Calculated properties

When the reaction Ge-Se + H2S → Ge-SH + H-Se of one molecule with one Ge-Se bond in non-crystalline GeSe₂ (product state for one 2.44 Å Ge–Se bond chosen for a low-energy transition state, attacked Ge bonded to 2 Se, leaving Se bonded to 2 Ge with a bond angle of 94°) is calculated with r²SCAN+rVV10 (remark: a learned potential made the glass; the attacked bond doesn't fully break), the net Bader charge of the germanium atom under attack is 0.80 e, the Bader charge on the leaving Se atom is -0.16 e, the Bader charge on the S atom of the molecule is -0.36 e and the partial charge (Bader) on the transferred H is 0.00 e.
When the band of the S-C stretch of CH2 bonded to C and S (one mode per cell) at the reacting site after the step EtSH → SEt* + H* (EtSH dissociates at a bond to H) on clean W(110) surface (A_cell = 1.1 nm²) is calculated with r²SCAN+rVV10 (remark: such values missed their lab check in r2SCAN+rVV10; the product may have lower forms), the ν̃_harm is 603 cm-1 and the harmonic frequency of the deuterated isotopologue (D replacing H) is 575 cm-1.
When a 2-atom Mn cluster on bare GaN(10-10) (lowest form found, unreacted with the surface) is calculated with HSE06+D3(BJ)//r²SCAN+rVV10 (remark: the same calculation in r2SCAN+rVV10 missed its lab check; the intact adatom is only metastable), the per-atom dissociation energy of the supported cluster into isolated adatoms is -0.01 eV and the E_(N−1) + E_1 − E_N (adsorbed clusters and isolated adatom) is -0.02 eV.
We ran ωB97X-D3(BJ) on PtCl₂(CO)₂ + PH₃ → Pt(PH₂)Cl(CO)₂ + HCl (gas-phase protonolysis) and found that its entropy of reaction at 298 K and 1 bar is 6.3 J/(mol K) and its ΣZPE(products) − ΣZPE(reactants) is -2.0 kJ/mol.
We ran r²SCAN on Sb diffusing by the vacancy mechanism in tantalum nitride Ta₂N (P-31m, trigonal) (substitutional on the Ta site, paired with V_Ta) and found that its Bader charge of Sb in the lowest-energy configuration is -0.66 e, its magnetic moment of Sb in the lowest-energy state is 0 Bohr magnetons, its relaxation volume in the lowest-energy state is 3.4 Å3, its d_min(Sb-Ta) in the lowest-energy configuration is 2.61 Å and its d_min(Sb-N) in the lowest-energy configuration is 3.01 Å.
When interstitial C in cubic diamond (C) (defect charge +1, point symmetry 222, nearly -42m) is calculated with HSE06 at r²SCAN's lattice, the minimum C-C bond distance at the defect site is 1.280 Å.
When the etch step (*C)3Si• + CH2F2(g) → (*C)3SiF + CH2F(g) (the dangling bond taking F from CH2F2) on H/4H-SiC(0001) at a coverage of one H on every surface Si site (0.98 nm² slab model) is calculated with r²SCAN+rVV10 (remark: on the hexagonally stacked one of this polytype's two terraces), the Si-F distance at the transition state (a bond that the reaction forms) is 2.11 Å, the scissile F–C bond length in the transition structure is 1.64 Å and the ν_imag(TS) (lower bound) is 696 cm-1.
We ran HSE06 on HSE06+D3(BJ) geometries on an O atom (bonded to 2 Hf at 1.93 to 1.96 Å with an angle of 139°; 3.7 Å from the defect's centre; 6.6 Å into the amorphous HfO2 from the other interface) at an O vacancy (charge 0; 6.2 Å into the amorphous HfO2 from the interface) in a stack of a-HfO₂/ML-WS₂ (remark: one small model of the interface) and found that its ground-state IAO charge of O is -0.73 e.
We ran HSE06 on a Li–Zr defect pair (Li_Ga–Zr_Ga) in β-Ga₂O₃ (C2/m, monoclinic) (charge 0, spin 1/2, on the Ga site with 4 O at a mean 1.84 Å and the Ga site with 6 O at a mean 2.00 Å, about C1 symmetry, nucleus: Ga with 6 O at 1.92 to 2.07 Å, 2.0 Å from the atom with the most spin) (remark: the isotropic part lacks core polarization) and found that its smallest-magnitude principal value of the ⁶⁹Ga hyperfine tensor is -56.8 MHz, its ⁶⁹Ga principal hyperfine coupling constant (second largest in magnitude) is -57.6 MHz and its largest-magnitude principal value of the ⁶⁹Ga hyperfine tensor is -58.5 MHz.
When an O atom (neighbours Ga at 1.89 Å (which has 4 O), Zn at 1.92 Å (3 O), Zn at 2.06 Å (4 O), Zn at 2.29 Å (4 O); 2.72 Å from the defect) at an O vacancy (charge +2; the missing O was bonded to 1 Ga and 3 Zn; nearest metals Zn at 2.0 Å, Zn at 2.4 Å, Zn at 2.6 Å, Ga at 2.6 Å and Zn at 3.0 Å) in a-GaZnO (Ga:Zn = 1:5) (spectral broadening 1 eV, measured ZnO peak used as the energy calibration standard) is calculated with LAK with a full core hole on r²SCAN geometries (remark: such values missed their lab check; a learned potential made the glass), the E_onset (O K-edge, σ = 0.25 Mb) is 532.06 eV, the center of mass of the O K-edge XAS spectrum between 528 and 548 eV is 538.26 eV, the oxygen K-edge absorption peak energy (1st of 2 peaks) is 533.9 eV and the absorption peak position E_peak at the O K edge (peak 2 of 2) is 543.5 eV.
When cubic SrTiO3 (Pm-3m) with Ce on 3.7% of the Ti sites (6.2×10²⁰ cm⁻³) (periodic array of neutral dopants, at the undoped r2SCAN lattice, no spin-orbit coupling) is calculated with LAK on r²SCAN geometries (remark: not checked against measurements; forms that distort the whole host were lower), the ratio of free-carrier concentration in the host bands to dopant concentration is 0.00.
When a Ga atom (bonded to 4 O at 1.82 to 1.90 Å) in amorphous In-Ga-Zn oxide (In:Ga:Zn = 10:1:1) (defect-free, quenched sample 5) is calculated with LAK on r²SCAN geometries (remark: such values missed their lab check; a learned potential made the glass), the ⁷¹Ga NMR quadrupolar coupling parameter C_Q is 19.1 MHz.
When the reaction Al(dmae)* + F* + Hdmae(g) → Al(dmae)2* + HF(g) (dmae = 2-dimethylaminoethoxide) at the added Al atom (originally bonded to 5 F) on α-AlF₃(01-12) with an added AlF₃ monomer (A = 1.92 nm² per surface cell) is calculated with rev-vdW-DF2//r²SCAN+rVV10 (remark: not checked against measurements), the ΔE of ligand uptake is -0.31 eV.
We ran rev-vdW-DF2 on the step (CH₃)₂NNH₂* → N(CH₃)₂* + NH₂* on the (110) surface of molybdenum precovered with 1.7 PhEt per nm² (1.75 nm² cell, PhEt: ethylbenzene) (remark: this method missed its lab check on clean surfaces' barriers; the search may have missed a lower arrangement of the layer; the clean surface's cell may differ in width) and found that its change in apparent activation energy relative to the clean surface, both measured from the gas phase is 0.54 eV.
When a Lu-on-Hf substitution in monoclinic HfO₂ (charge state -1) is calculated with r²SCAN, the avg. Bader charge (2 O sites, 2.1 Å from defect center) is -1.31 e, the partial charge q from Bader analysis of one O atom 2.2 Å away from the defect center, the lower in signed value of 2 types there is -1.37 e, the Bader charge of one O atom 2.2 Å from the defect center (higher value of the 2 types at that distance) is -1.31 e, the avg. Bader charge (3 O sites, 2.3 Å from defect center) is -1.37 e, the Bader charge of one Hf atom 3.3 Å from the defect center is 2.65 e and the avg. Bader charge (5 Hf sites, 3.4 Å from defect center) is 2.65 e.
When polar Pca21 ZrO₂ containing 12.5 Al atoms per 100 cation sites and 3.12 compensating vacancies per 100 O sites (dopants successively filling adjacent cation sheets normal to [001]) (fully relaxed Zr₂₈Al₄O₆₂ supercell) is calculated with r²SCAN+rVV10 (remark: not checked against measurements; the polar phase is strongly distorted), the cell parameter a is 5.251 Å, the b-axis lattice constant is 5.036 Å and the c-axis lattice parameter is 5.047 Å.
We ran PBEsol on intermetallic Ni₂Al₃ (P-3m1, trigonal) (Ni2Al3-type (D5₁₃), relaxed shear on (11-20) along [0001]) (remark: the indices depend on the axes' setting, which may be turned 180° about c from the usual one) and found that its τ_true(γ = 18.4%) is 13.2 GPa, its τ_true(γ = 19.3%) is 13.3 GPa, its τ_true(γ = 19.7%) is 13.3 GPa, its τ_true(γ = 20.4%) is 13.0 GPa and its τ_true(γ = 21%) is 12.5 GPa.
When an O atom (bonded to 2 In and 2 Zn; 3.30 Å from the defect) at an O vacancy with one H 4.1 Å away (charge -1; as H on metal; the missing O was bonded to 2 In and 2 Zn; the metals nearest to the vacant site are Zn at 1.6 Å, In at 1.8 Å, In at 2.5 Å, In at 3.1 Å and Zn at 3.3 Å) in a-InZnO (In:Zn = 1:1) is calculated with r²SCAN (remark: not checked against measurements; a learned potential made the glass; metals trap two of the electrons, and in HSE06 such forms are almost never as stable as charge +1; without the cell's charged background, about 0.2 eV higher per unit of positive charge; with the core hole its sign may differ), the initial-state contribution to the O 1s binding energy shift from the average over O atoms in the defect-free film is -0.09 eV and the initial-state ΔBE(O 1s) vs. the same atom without the defect is 0.12 eV.
When the surface reaction SiI₂OCH₃* → SiIOCH₃* + I* over ZrSi₂(021), Si-terminated, axes c < a < b is calculated with r²SCAN+rVV10//rev-vdW-DF2 (remark: not checked against measurements), the reaction energy for separately adsorbed reactants and products is -0.73 eV.
We ran HSE06 on F_O in amorphous In-Ga oxide (In:Ga = 1:5) (remark: a learned potential made the glass; not checked against measurements) and found that its standard deviation over sites of the Fermi level, counted upwards from the conduction band minimum, at which the ion takes two electrons and parts into a neutral O vacancy and a distant ion (charge +1) is 0.22 eV.
When a substitutional Tc atom in Si (total magnetic moment 1 μB for q = 0 and 0 μB for q = -1) is calculated with r²SCAN (remark: such values missed their lab check), the emission bandwidth at 0 K for electron capture by a center of charge 0 is 0.11 eV and the emission linewidth at 0 K for hole capture by the -1 charge state is 0.10 eV.
When the reaction SiH3N(CH3)2* → SiH2N(CH3)2* + H* on Si-terminated MnP-type RhSi(011) (axes b < a < c) precovered with 3.8 PF3 per nm² (lateral cell area: 1.58 nm²) is calculated with optB88-vdW//rev-vdW-DF2 (remark: the same calculation in rev-vdW-DF2 missed its lab check on clean surfaces' barriers; the layer rearranges into a higher form than its reference, and a lower one may exist), the E_a,app (from the gas-phase reactant) is -0.85 eV and the change in apparent activation energy relative to the clean surface, both measured from the gas phase is 0.78 eV.
When the etch step (*Ge)2(*GeH)Ge(OH) + H2O(g) + H2O(g) → (*Ge)2Ge(OH)2 + *GeH2 + H2O(g) (H2O breaking the Ge-Ge dimer bond, with a second H2O as the proton's relay) on Ge(100)-(2×1), with one OH and one H on each dimer, and every OH on the same side of the row (at the Ge that starts bonded to O at 1.80, Ge at 2.44, Ge at 2.45 and Ge at 2.51 Å, whose 2.51 Å bond breaks, 1.28 nm² cell) is calculated with r²SCAN+rVV10, the outward surface dipole change per cell from before to after the step, with any gas-phase product removed is 0.01 e Å.
We ran r²SCAN with semicore states on an O atom (bonded to 2 Ga and 1 Zn at 1.82 to 1.93 Å) in a-GaZnO (Ga:Zn = 2:1) (melt-quench model no. 5, without defects) (remark: such values missed their lab check; a learned potential made the glass) and found that its NQCC C_Q for ¹⁷O is 5.23 MHz.
We ran LC-ωPBE-D3(BJ)/SMD//B3LYP-D4 on Ge–Ge oxidation by H₂SO₅(aq) in the Ge(GeH₃)₃-GeH₃ cluster model of Ge (3 additional explicit water molecules, 1 M preassociated etchant, single-step oxidation) (remark: this method missed its lab check) and found that its free energy of the pre-reaction complex with respect to the isolated reactants at 25 °C is 25.6 kJ/mol, its free-energy barrier relative to infinitely separated reactants, 2 Ge-O bonds form, Ge-Ge breaks, O-O breaks, 2 H transfers, 25 °C is 163.5 kJ/mol and its Gibbs free energy of the product complex relative to the separated reactants at 25 °C is -349.2 kJ/mol.
When the gas-phase ion-pair formation e⁻ + AcOtBu → OtBu⁻ + CH3CO⁺ + e⁻ (parent molecule: tert-butyl acetate) is calculated with CCSD(T)//ωB97X-D3(BJ) (remark: not checked against measurements), the thermodynamic threshold energy at 0 K is 9.29 eV.
We ran rev-vdW-DF2 on HCl* → Cl* + H* on Cl-precovered Ru(0001) (6.9 Cl atoms/nm²) (lateral cell area: 1.02 nm²) (remark: this method missed its lab check on clean surfaces' barriers; the saddle is mainly another motion than the bond's breaking; it binds differently on the clean surface; the clean surface's value is doubtful) and found that its change in apparent activation energy relative to the clean surface, both measured from the gas phase is 0.30 eV.
We ran r²SCAN ΔSCF on an O atom (neighbours Ga at 1.80 Å (which has 4 O), In at 2.09 Å (5 O), In at 2.17 Å (6 O); 2.52 Å from the defect) at an O vacancy holding one H (charge -1; as H on metal; the missing O was bonded to 1 In and 3 Ga; nearest metals Ga at 1.4 Å, Ga at 2.0 Å, Ga at 2.3 Å, In at 3.1 Å and Ga at 3.3 Å) in amorphous In-Ga oxide (In:Ga = 1:2) (remark: not checked against measurements; a learned potential made the glass; metals trap two of the electrons, and in HSE06 such forms are almost never as stable as charge +1; without the cell's charged background, about 0.2 eV higher per unit of positive charge) and found that its O 1s core-level binding energy shift relative to the O average in the defect-free film is -0.95 eV.
When an F atom (bonded to W, and to Zr of the surface; one of 3 alike) of intact adsorbed WF6 on ZrO₂(-111) (monoclinic, clean surface) (adsorbate coverage of 0.75 per nm²) is calculated with HSE06 ΔSCF on r²SCAN+rVV10 geometries (remark: not checked against measurements; at best metastable, as a reacted form is lower), the F 1s XPS chemical shift referenced to the F atom bonded to W in the free WF₆ molecule is -2.51 eV.
When one excess Pt atom in hydrogenated a-SiCN at 39 at.% H (ground-state site in each structural model, averaged over models) is calculated with HSE06 on r²SCAN geometries (remark: not checked against measurements; the glass is a bond-switching model; charge or spin leaves the guest in some cells; inside a band), the (+3/+2) defect level above the top of the valence band is -0.89 eV.
We ran r²SCAN with semicore states on an O atom (bonded to 3 In at 2.04 to 2.17 Å) in a-InGaO (In:Ga = 2:1) (melt-quench model no. 7, without defects) (remark: such values missed their lab check; a learned potential made the glass) and found that its NQCC C_Q for ¹⁷O is 4.68 MHz.
When the reaction OH* + NH3 → NH2* + H2O (surface group's replacement) on α-cristobalite SiO2(101) with 4.9 single silanols per nm² (1.63 nm² cell) is calculated with transition-state theory on rev-vdW-DF2//r²SCAN+rVV10 (remark: not checked against measurements; a higher saddle may lie on the way), the log10(r/s⁻¹) per free site from the gas at 1 Torr and 100 °C is -12.0, the log10(r/s⁻¹) per free site from the gas at 1 Torr and 200 °C is -9.1, the log10(r/s⁻¹) per free site from the gas at 1 Torr and 300 °C is -7.3, the log10(r/s⁻¹) per free site from the gas at 1 Torr and 400 °C is -6.0, the log_10 k(100 °C) for barrier crossing by the adsorbed reactant (k in s⁻¹) is -10.6 and the log_10 k(200 °C) for barrier crossing by the adsorbed reactant (k in s⁻¹) is -6.1.